Simulation summary

Crystal; Space group; Method; Result
Y2Sc2CAs2; I4/mmm; r2SCAN meta-GGA; "mass per unit volume 5.052 g/cm³; average nearest-neighbor distance ⟨d_NN⟩ 2.492 Å; length of lattice vector a 4.347 Å; lattice parameter c 14.95 Å; average distance from the As site to its 9 nearest neighbors 3.028 Å"
Cd3HgSe2Te2; No. 156; PET-OMat-S (machine-learned potential); "G_VRH 13.99 GPa; isotropic Young's modulus in the Voigt–Reuss–Hill (VRH) scheme 37.38 GPa; elastic stiffness constant C11 57.59 GPa; elastic stiffness constant C12 31.02 GPa; elastic stiffness constant C13 25.41 GPa; elastic stiffness constant C33 63.53 GPa"